First-principles data

We ran B2GP-PLYP-D3(BJ)//ωB97X-D3(BJ) on the polar dissociation of an isolated Mo(CO)6 molecule to Mo(CO)5⁻ and CO⁺ by electron impact (remark: not checked against measurements) and found that its thermochemical threshold E_th(0 K) is 13.83 eV.

When the gas-phase ion-pair formation e⁻ + Nb(NtBu)F2 → NbF2⁻ + NtBu⁺ (rearranged) + e⁻ is calculated with B2GP-PLYP-D3(BJ)//ωB97X-D3(BJ) (remark: not checked against measurements), the thermochemical threshold E_th(0 K) is 10.48 eV.

When the process HfCl2Br(g) + e⁻ → HfCl2(g) + Br⁺(g) + 2e⁻ is calculated with CCSD(T)//ωB97X-D3(BJ) (remark: not checked against measurements; spin-contaminated), the thermochemical threshold E_th(0 K) is 16.08 eV.

We ran ωB97M-V//ωB97X-D3(BJ) on the gas-phase dissociative ionization e⁻ + AlMe(OH)2 → Al(OH)2⁺ + CH3 + 2 e⁻ (remark: not checked against measurements; a structure keeps a stray imaginary mode) and found that its thermochemical threshold E_th(0 K) is 10.84 eV.